We ran r2SCAN+rVV10 on HfSSe over HfSe$_{2}$ (S, Hf and Se planes from the bottom up) under AbC AcB-to-AbC BaC sliding (sites lettered from the bottom, anions in capitals, strained to a common lattice) (remark: not checked against measurements) and found that its a-axis lattice constant is 3.716 Å, its HfSe$_{2}$ layer strain (biaxial) is -0.85 %, its ε$_{biax}$ of the HfSSe (S-Hf-Se from the bottom) layer is 0.81 %, its magnitude of the electrostatic potential step across a lone HfSSe layer on this lattice is 0.069 V, its change in the electrostatic potential step (top vacuum minus bottom vacuum) is -67.5 mV and its magnitude of ΔP_2D/2 on switching (out-of-plane dipole per unit area) is 0.299 pC/m.

We ran LDA on a bilayer of MoSiGeN4 (N-Ge-N-Mo-N-Si-N from the bottom) on WSi2N4 sliding from AbBcBbA BaAcAaB to AbBcBbA CbBaBbC stacking (sites lettered from the bottom, anions in capitals, strained to a common lattice) (remark: not checked against measurements) and found that its a-axis lattice constant is 2.905 Å, its change in the electrostatic potential step (top vacuum minus bottom vacuum) is -100.5 mV, its magnitude of ΔP_2D/2 on switching (out-of-plane dipole per unit area) is 0.445 pC/m, its sliding barrier (out of AbBcBbA BaAcAaB stacking) is 39.46 meV per unit cell, its sliding barrier per area (out of AbBcBbA BaAcAaB stacking) is 5.400 meV/Å² and its sliding barrier (out of AbBcBbA CbBaBbC stacking) is 0.35 meV per unit cell.

We ran rev-vdW-DF2 on an antiparallel bilayer of GaSe-type InS sliding from AbbA BaaB to AbbA CbbC stacking (sites lettered from the bottom, anions in capitals) (remark: not checked against measurements) and found that its lattice constant (fixed at the monolayer value) is 3.880 Å and its peak interlayer shear stress (out of AbbA CbbC stacking) is 365 MPa.

We ran r2SCAN+rVV10 on a bilayer of GaSe-type Ga2SeTe (Se-Ga-Ga-Te from the bottom) on GaSe-type Ga2SeTe (Te-Ga-Ga-Se from the bottom) sliding from AbbA BaaB to AbbA CbbC stacking (sites lettered from the bottom, anions in capitals) (remark: not checked against measurements) and found that its lattice constant (fixed at the monolayer value) is 3.914 Å, its magnitude of the electrostatic potential step across a lone GaSe-type Ga2SeTe layer on this lattice is 0.357 V, its interlayer binding energy (in AbbA CbbC stacking) is 14.91 meV/Å², its barrier to slide out of AbbA CbbC stacking is 20.25 meV per unit cell, its sliding barrier per area (out of AbbA CbbC stacking) is 1.526 meV/Å² and its sliding barrier out of AbbA BaaB stacking is 15.38 meV per unit cell.